formula  symmetry  method  G [GPa]  Young's modulus [GPa]
Na$_3$BrCl$_2$  P$\bar{3}$m1  r2SCAN  16  39